DFT results

crystal	space group	system	method	remark	result
hexagonal Zr$_{4}$GaC$_{3}$	P6$_{3}$/mmc	-	GGA-PBEsol	-	density of states N(E) averaged over approximately E$_{F}$ ± 0.4 eV 0.245 states/eV per atom
orthorhombic Ti$_{2}$RuNiGe$_{2}$	Pmn2$_{1}$	(100) surface plane, 7.6 Å thick film	r2SCAN meta-GGA	-	average nearest-neighbor distance ⟨d$_{NN}$⟩ 2.387 Å; distance between the top and bottom atomic planes of the slab 6.714 Å; smallest interatomic separation 2.269 Å
trigonal InB$_{2}$P$_{2}$As	P3m1	-	GGA-PBEsol	-	enthalpy of formation 0.11 eV atom⁻¹
triclinic La$_{3}$GaAl$_{3}$	P$\bar{1}$	Ba atom occupying a La lattice site (Ba$_\text{La}$) (14-fold site), 1 out of 12	MACE-MPA-0 (machine-learned potential)	-	substitution energy E$_{sub}$ 1.10 eV
CuAuO2	P63/mmc	-	MACE-MPA-0 (machine-learned potential)	-	lowest zone-center optical phonon frequency (negative if imaginary) 43.56 1/cm
trigonal Zr$_{6}$CuGa$_{2}$	P31m	Cd atom occupying a Ga lattice site (Cd$_\text{Ga}$), 1 out of 12	optPBE-vdW	doubtful: it includes the strain energy of another functional's geometry	substitution energy E$_{sub}$ 1.37 eV
Y2PTe	R3m	La substituting for Y (3-fold site), 1 in 14	DFT-LDA	doubtful: it includes the strain energy of another functional's geometry	substitution energy E$_{sub}$ 0.34 eV
monoclinic Ni$_{3}$Pd$_{3}$C$_{2}$	C2	-	HSE06 hybrid DFT	-	V/N 11.3 Å³ per atom
Na2MnTiS4	P2/m	Fe substituting for Mn, 1 in 4	PBEsol+DMFT	-	largest local d moment surviving at long times in the paramagnet 4.386 μB; maximum instantaneous local moment of a d shell 4.443 μB
tetragonal Y$_{2}$Pt$_{3}$AlSi$_{4}$	P$\bar{4}$m2	-	optB86b-vdW	doubtful	density of states N(E) averaged over approximately E$_{F}$ ± 0.4 eV 0.276 states/eV per atom
monoclinic Y$_{3}$Au$_{4}$Ga$_{2}$	C2/m	(001) surface plane, 7.7 Å thick film	GGA-PBEsol	-	surface energy σ 1.18 J/m2
CsHg2GaSe4	I222	(100) surface, 13.3 Å film	MS0	-	electron affinity (EA) 3.35 eV
monoclinic BaPt$_{4}$Pd$_{8}$	C2/m	neutral Pt antisite on the Pd site (Pt$_\text{Pd}$) (14-fold site), 26 atoms per supercell, pure elements as reference	r2SCAN+SOC	doubtful: it includes the strain energy of another functional's geometry	formation energy E$_{f}$ 0.17 eV
La$_{2}$Rh	-	(11$\bar{2}$0) surface slab, approximately 8 Å thick, with Y on the outermost La sites	optB88-vdW	-	density of states N(E) averaged over approximately E$_{F}$ ± 0.2 eV 1.089 states/eV per atom
double perovskite BYNO	-	(110) surface plane, 5.9 Å thick film	HSE06@PBE	-	electron affinity (EA) 2.47 eV
Mg3Cd3S4Te2	Cm	Li substituting for Mg (site 1 of 3), 1 in 9	r2SCAN meta-GGA	-	unit cell dimension a 15.80 Å; unit-cell edge length b 4.144 Å; lattice parameter c 10.22 Å; mean dopant–neighbour distance over the 4 closest atoms 2.573 Å; ΔV$_{atom}$/V$_{atom}$ -0.993 %
rhombohedral NaZr$_{2}$AsTe$_{2}$	R$\bar{3}$m	neutral Na antisite on the Te site (Na$_\text{Te}$), supercell size: 24 atoms	r2SCAN meta-GGA	-	mean outward displacement of first-shell atoms from the defect site 0.218 Å; maximum atomic displacement in the host lattice 0.242 Å
tetragonal Ti$_{2}$VB$_{2}$	P4/mbm	neutral Ti antisite on the vanadium site (Ti$_\text{V}$), 30 atoms per supercell, pure elements as reference	SevenNet-l3i5 (machine-learned potential)	-	formation energy E$_{f}$ 0.46 eV
trigonal Ba$_{3}$Ru$_{2}$BiO$_{9}$	P$\bar{3}$m1	neutral vacant O site (Va$_\text{O}$) (next to 2 Ru), supercell size: 30 atoms	HSE06 hybrid DFT	-	density of states N(E) averaged over approximately E$_{F}$ ± 0.4 eV 0.345 states/eV per atom
orthorhombic Ti$_{2}$VSi$_{2}$Ge	Cmmm	-	optB86b-vdW	-	density of states N(E) averaged over approximately E$_{F}$ ± 0.4 eV 0.679 states/eV per atom
Cu3Au-type CrPt$_{3}$	-	Ag atom occupying a Cr lattice site (Ag$_\text{Cr}$), 1 out of 8	GGA-PBEsol	-	density of states N(E) averaged over approximately E$_{F}$ ± 0.4 eV 1.085 states/eV per atom; spin polarization near E$_{F}$ 54.16 %; maximum spin magnetic moment on a single atom 2.714 μB
trigonal Mg$_{2}$NiO$_{3}$	P$\bar{3}$m1	neutral vacant Mg site (Va$_\text{Mg}$), supercell size: 54 atoms	r2SCAN meta-GGA	-	total magnetic moment per cell 16 μB; maximum spin magnetic moment on a single atom 1.654 μB
CdHg4Se2Te3	R3m	-	GGA-PBEsol	-	V/N 32.3 Å³ per atom
tetragonal NiCu	I4$_{1}$/amd	(001) surface plane, 15.7 Å thick film	AM05	-	net magnetization 0.12 μ_B/atom